Computed values

| formula | space group | case | method | theoretical gap at face [eV] |
|---|---|---|---|---|
| CaY2O4(111) surface | Fd-3m, #227 | a half layer of Y termination above Ca | DFT-r2SCAN | 1.74 |